Calculations on the Mg-S pair (Mg_Si–S_O) in α-quartz silicon dioxide (charge -1, spin 1/2, about C1 symmetry, nucleus: Si with 3 O at 1.61 Å and 1 S at 2.08 Å, 2.08 Å from the atom with the most spin) with DD-PBE0 on HSE06 geometries yield an integrated spin magnetization in the atom's Voronoi volume of 0.020 electrons. With hybrid DFT (HSE06), we obtain for the Mg-P pair (Mg_Si–P_C) in 4H-silicon carbide (P63mc) (4H polytype, charge +2, spin 3/2, on the quasi-cubic site of C and the quasi-cubic site of Si, about C3v symmetry, nucleus: C with 3 Si at 1.85 to 1.89 Å and 1 Mg at 2.09 Å, with the most spin, mean of 3 alike) a ¹³C hyperfine tensor eigenvalue with the smallest absolute value of -0.34 MHz, an A(¹³C) principal value (second largest in magnitude) of -0.38 MHz, a principal ¹³C hyperfine coupling constant of largest magnitude of 51.4 MHz and a core polarisation term of the ¹³C isotropic HFCC of -20.6 MHz.